Computed values

When MnGeS3 (C2221, #20) is calculated with DFT-r2SCAN, the net magnetic moment is 0.00 μB/atom.

When Mo2Sb3P2 (P-1, #2) is calculated with r2SCAN+rVV10, the net magnetic moment is 0.00 μB/atom.